DFT results

Formula; Space group; System; Method; Remark; Calculated band-gap energy [eV]; measured
ordered Ga₀.₅In₀.₅As₀.₅Sb₀.₅; P3m1; biaxial ε∥ = +1.5%, (112̄0) plane; r²SCAN; -; 0.00; -
Bi₂Sc₄AsTe; Cmmm; -; MS1; -; 0.00; -
Pd₃Mo; P6₃/mmc; -; PBEsol+DMFT; -; 0.00; -
AlScYN₃; P3m1; +2.4% [11̄00] uniaxial strain, lateral dimensions fixed; LC-ωPBE; -; 6.18; -
ordered Ba₀.₅Sr₀.₅Sn₀.₅Ge₀.₅; Amm2; -; HSE; -; 0.00; -
lithia; Pnma; biaxial ε∥ = -1.2%, (001) plane; AM05; -; 5.92; unstrained Li2O (Fm-3m): band gap = 8.0 eV (single crystal)
RuMnYSi₂; I4̄m2; -; GGA-PBEsol; doubtful: it relaxed to a cell whose proportions differ from the given one's by over 8%; 0.00; -
Rb₂AsAgCl₆; Fm3̄m; -; GGA-PBEsol; -; 0.99; -
BaSrGe; F-43m; -; AM05; doubtful: the gap is so narrow that the bands may be crossed or inverted; 0.11; -
PtK₂S₂; Immm; -; LDA; -; 1.13; -
Mg2OS; Pmmn; +1.6% biaxial strain in the (001) plane; DD-PBE0; -; 4.75; -
In₅PBi₂Sb₂; R3m; -; GGA-PBEsol; -; 0.00; -
PbGe8Si3; P3m1; at 2 GPa; MS2; -; 0.00; -
Co₃HfSc₂; P4/mmm; -; GGA-PBEsol; -; 0.00; -
hexagonal nickel(II) telluride; -; -; LDA; -; 0.00; -
TlLi₂AsI₆; R3̄; +2% strain applied along the [0001] axis; GGA-PBEsol; -; 1.90; -